DFT results

Substitutional Ba on the C site (BaC) in 4H-SiC (4H, C(h) site, charge state +2, 2 unpaired electrons) was studied in r²SCAN, where its minimum principal value of the onsite force-constant tensor Φii of the barium atom equals 9.8 eV/Å², its on-site IFC of Ba (intermediate axis) equals 9.8 eV/Å² and its Ba self-force constant along the stiffest principal axis equals 10.3 eV/Å².